We ran HSEsol on the (11-20) surface of SrRhZnIn (R3m) (8.8 Å film) (remark: doubtful: it includes the strain energy of another functional's geometry) and found that its γ_surf is 0.92 J/m².

When the (10-10) surface of BaTaSe3 (P63/mmc) (12.3 Å film) is calculated with GAM, the near-Fermi-level density of states (DOS, window half-width ≈ 0.2 eV) is 0.404 states/eV per atom.

When SrCuGe (P-6m2) is calculated with r²SCAN, the lattice parameter a is 4.167 Å, the cell parameter along the c axis is 4.661 Å, the ρ_calc is 5.302 g cm⁻³, the mean NN distance is 2.720 Å and the minimum distance between any two atoms is 2.406 Å.

When the (100) surface of YNi4Sb2 (P42/mnm) (7.4 Å film) is calculated with HSE, the vacuum work function is 4.75 eV.

When the (11-20) surface of ordered In0.5Al0.5Se (R3m) (9.3 Å film) is calculated with HISS, the calculated Eg^dir is 1.305 eV.

We ran GGA-PBEsol on Na substituting for Ta in Ta2O5 (Cmmm) (1 in 8) (remark: doubtful) and found that its ΔE_sub is 12.28 eV.

We ran PET-OMat-S (machine-learned potential) on a neutral Au vacancy in Ni2AuInSb (P3m1) (45-atom cell, from the pure elements) and found that its E_f is 0.66 eV.

When Au substituting for Pt in CaYPt2 (Fm-3m) (1 in 16) is calculated with GGA-PBEsol (remark: doubtful), the ΔE_sub is 0.47 eV.